Calculated properties

β-Si3N4(0001) (OH: 6.0 nm⁻², NH: 6.0 nm⁻²), etch step (*N)2Si(OH)2 + H2O(g) → (*N)Si(OH)3 + *NH (H2O breaking the Si-N back bond; once the site has reacted with 1 H2O; the site also has a dative bond to *NH2), in-plane cell area of 1.50 nm² by r2SCAN+rVV10 (remark: the surface is metastable, as it has a lower form; charges from the smooth valence density) → q_Bader(TS) summed over the atoms from the gas -0.11 e